DFT results

LaAgOSe (space group P4/nmm, tetragonal) was studied in HISS, where its calculated electronic band gap at the HISS level equals 2.60 eV and its calculated difference between the lowest direct and fundamental band gaps (E_dir − Eg) in HISS equals 0.00 eV. Within HISS, InAlO₃ (space group P6₃/mmc, hexagonal) is found to have a calculated electronic band gap at the HISS level of 5.15 eV and a calculated difference between the lowest direct and fundamental band gaps (E_dir − Eg) in HISS of 0.34 eV. Within HISS, B₇N₅ (space group C2/m, monoclinic) is found to have a calculated electronic band gap at the HISS level of 1.60 eV and a calculated difference between the lowest direct and fundamental band gaps (E_dir − Eg) in HISS of 0.11 eV.